reaction Co(cyclo[CCHCHCHCH])* → Co* + cyclo[CCHCHCHCH]* on Co/Si-terminated CoSi(100) precovered with 15.4 Si per nm², lateral cell area: 1.17 nm² by rev-vdW-DF2 (remark: this method missed its lab check on clean surfaces' barriers; the surface itself rearranges; the barrier may be too high, as the path starts above the reactants' lowest state; the saddle has no imaginary mode on a rigid slab) -> barrier height from the adsorbed reactant to the transition state 1.84 eV
the reaction CH3C(O)CHCHCHCH* → CH2C(O)CHCHCHCH* + H* on Rh(111) by optB88-vdW//rev-vdW-DF2 (remark: the same calculation in rev-vdW-DF2 missed its lab check) -> barrier height from the adsorbed reactant to the transition state 0.60 eV
CH3CCC(CH3)O* dissociation to CH3CCCCH3* + O* at the (110) surface of molybdenum by r2SCAN+rVV10//rev-vdW-DF2 (remark: the same calculation in rev-vdW-DF2 missed its lab check) -> barrier height from the adsorbed reactant to the transition state 0.27 eV, Ea,app (from the gas-phase reactant) -5.12 eV
reaction Co(acac)3* → Co(CH3C(O)CHC(CH2)O)(acac)2* + H* on Al/Co-terminated CoAl(110), acac: acetylacetonate by optB88-vdW//rev-vdW-DF2 (remark: the same calculation in rev-vdW-DF2 missed its lab check) -> barrier height from the adsorbed reactant to the transition state 0.25 eV, Ea,app (from the gas-phase reactant) -1.96 eV
Mo(CH3NCH2)_ads → Mo_ads + CH3NCH2_ads step on the Si-terminated Mo3Si(110) surface by r2SCAN+rVV10//rev-vdW-DF2 (remark: the same calculation in rev-vdW-DF2 missed its lab check) -> barrier height from the adsorbed reactant to the transition state 1.17 eV
CH3* dissociation to CH2* + H* at the (10-11) surface of ruthenium by rev-vdW-DF2 (remark: this method missed its lab check) -> barrier height from the adsorbed reactant to the transition state 0.43 eV
TaBr4* → TaBr3* + Br* on the Si-terminated TaSi2(10-12) surface by RPBE//rev-vdW-DF2 -> barrier height from the adsorbed reactant to the transition state 0.00 eV
*Al(C2H5)3F → *Al(C2H5)2F + *C2H5 on the Al-terminated (110) facet of Al3Ti by r2SCAN+rVV10//rev-vdW-DF2 (remark: the same calculation in rev-vdW-DF2 missed its lab check) -> barrier height from the adsorbed reactant to the transition state 0.39 eV
dissociation of adsorbed SiF2CH3 into adsorbed CH3 and SiF2 on the Si-terminated C54 TiSi2(111) surface by optB88-vdW//rev-vdW-DF2 (remark: the same calculation in rev-vdW-DF2 missed its lab check) -> barrier height from the adsorbed reactant to the transition state 0.81 eV
the reaction O2* → 2 O* on Ir(111) precovered with 2.9 CH2CHCH2 per nm², 1.03 nm² cell by RPBE//rev-vdW-DF2 -> barrier height from the adsorbed reactant to the transition state 0.11 eV, ETS − E(separately adsorbed products) 2.24 eV, difference in gas-referenced transition-state energy between the covered and clean surfaces (covered − clean) 0.00 eV
H transfer from adsorbed Mo(OH) to the Mo/Si-terminated tetragonal MoSi2(110) surface to give MoO* and H* by r2SCAN+rVV10//rev-vdW-DF2 (remark: the same calculation in rev-vdW-DF2 missed its lab check) -> barrier height from the adsorbed reactant to the transition state 1.23 eV
surface reaction Co(CH3)Cl_ads → CoCl_ads + CH3_ads over Co(0001) by rev-vdW-DF2 (remark: this method missed its lab check) -> barrier height from the adsorbed reactant to the transition state 0.46 eV
CH3CHCH2* → CH3CCH2* + H* on the Mo/N-terminated β-Mo2N(001) surface by optB88-vdW//rev-vdW-DF2 (remark: the same calculation in rev-vdW-DF2 missed its lab check) -> barrier height from the adsorbed reactant to the transition state 0.47 eV, Ea,app (from the gas-phase reactant) -0.93 eV
reaction H2O* → OH* + H* on Si-terminated CoSi2(111) precovered with 5.4 SiCl per nm², lateral cell area: 1.12 nm² by RPBE//rev-vdW-DF2 -> barrier height from the adsorbed reactant to the transition state 0.47 eV, ETS − E(separately adsorbed products) 0.87 eV, difference in gas-referenced transition-state energy between the covered and clean surfaces (covered − clean) -0.01 eV
cyclo[C(CH2CH3)CH2CH2CH2CH](ads) → cyclo[C(CH2CH3)CH2CH2CHCH](ads) + H(ads) on the Ni-terminated (100) surface of δ-Ni2Si, indexed with b < a < c by RPBE//rev-vdW-DF2 -> barrier height from the adsorbed reactant to the transition state 0.93 eV, Ea,app (from the gas-phase reactant) 0.75 eV
the reaction Al(C2H5)Br2* → Al(C2H5)Br* + Br* on Al-terminated γ-TiAl(110) by optB88-vdW//rev-vdW-DF2 (remark: the same calculation in rev-vdW-DF2 missed its lab check; the top lies below the separated reactants or products) -> barrier height from the adsorbed reactant to the transition state 0.09 eV, Ea,app (from the gas-phase reactant) -1.79 eV